{"compound": "pristine surface of amorphous InGaZnO4", "system": "surface O atom (bonded to Ga and In, and to Ga of the adsorbate; 0.1 Å below the adsorbate-free surface's top heavy atom) beside intact adsorbed GaMe3, at a coverage of 0.86/nm²", "method": "r²SCAN+rVV10", "remark": "one small patch, and a learned potential made the glass; at best metastable, as a reacted form is lower", "length of the O–Ga bond [Å]": 1.81, "length of the O–In bond [Å]": 2.06, "r(O_surf–Ga_ads) [Å]": 2.00}